Calculated properties

formula & symmetry & case & functional & result \\
\hline
SrMgSn & Pnma & (100) surface, 16.2 Å film & DFT-HSE06 & calculated band gap 0.17 eV \\
MoNiB2 & - & (001) film, about 13 Å thick (on the ordered crystal's own axes), with Pt for the outermost Ni & HSE12 & WF 5.17 eV \\